First-principles data

* γ-CuTi-type TiAg, uniaxial strain ε = +2.4% along [110]: MACE-MPA-0 (machine-learned potential) (remark: without LO-TO splitting) highest phonon wavenumber at q = 0 (without LO–TO splitting) 280 1/cm
* magnesium iodide (MgI2) (R-3m): r²SCAN+D3(BJ) (remark: without LO-TO splitting) highest phonon wavenumber at q = 0 (without LO–TO splitting) 265 1/cm
* Zn2Hg2SeTe3 (P3m1), -2.4% equibiaxial strain in (10-10), other strain components zero: r2SCAN meta-GGA (remark: without LO-TO splitting) highest phonon wavenumber at q = 0 (without LO–TO splitting) 199 1/cm
* Zr2Al intermetallic (I4/mcm): EAM (force field) (remark: doubtful: it relaxed to a cell whose proportions differ from the given one's by over 8%; without LO-TO splitting) highest phonon wavenumber at q = 0 (without LO–TO splitting) 361 1/cm
* ZrTi2Pd intermetallic (P4/mmm): EAM (force field) (remark: doubtful: it relaxed to a cell whose proportions differ from the given one's by over 8%; without LO-TO splitting) highest phonon wavenumber at q = 0 (without LO–TO splitting) 228 1/cm
* Ti3ReNi2 intermetallic (P4/mmm): DFT (PBEsol) (remark: without LO-TO splitting) highest phonon wavenumber at q = 0 (without LO–TO splitting) 306 1/cm
* Al2BP2As (I-4m2): r2SCAN meta-GGA (remark: without LO-TO splitting) highest phonon wavenumber at q = 0 (without LO–TO splitting) 638 1/cm
* Ta3Tl (P4/mmm): HISS (remark: without LO-TO splitting) highest phonon wavenumber at q = 0 (without LO–TO splitting) 192 1/cm
* Pb3Sn2Se2Te3 (Imm2): DFT (PBEsol) (remark: without LO-TO splitting) highest phonon wavenumber at q = 0 (without LO–TO splitting) 135 1/cm
* barium magnesium silicide (BaMgSi3) (I-4m2): PET-OMAD-S (machine-learned potential) (remark: doubtful: it relaxed to a cell whose proportions differ from the given one's by over 8%; without LO-TO splitting) highest phonon wavenumber at q = 0 (without LO–TO splitting) 335 1/cm
* Ag2CuAsTe4 (I-4), biaxial ε_∥ = +2%, (110) plane: DFT (PBEsol) (remark: without LO-TO splitting) highest phonon wavenumber at q = 0 (without LO–TO splitting) 184 1/cm
* barium iron rhodium phosphide (BaFeRhP2) (I-4m2), uniaxial strain ε = +1% along [001]: PET-OMat-S (machine-learned potential) (remark: without LO-TO splitting) highest phonon wavenumber at q = 0 (without LO–TO splitting) 384 1/cm
* magnesium cobalt germanide (MgCoGe) (P4/nmm), biaxial ε_∥ = +1.5%, (001) plane: PET-OMAD-S (machine-learned potential) (remark: without LO-TO splitting) highest phonon wavenumber at q = 0 (without LO–TO splitting) 283 1/cm
* lanthanum yttrium oxide (La3YO) (Pm-3m), at 1.5 GPa: AM05 (remark: without LO-TO splitting) highest phonon wavenumber at q = 0 (without LO–TO splitting) 304 1/cm
* La2OCl (R-3m): BEEF-vdW (remark: without LO-TO splitting) highest phonon wavenumber at q = 0 (without LO–TO splitting) 305 1/cm
* W3SiGe5 (C2), applied [001]–[010] shear of +3.6%: r2SCAN meta-GGA (remark: without LO-TO splitting) highest phonon wavenumber at q = 0 (without LO–TO splitting) 355 1/cm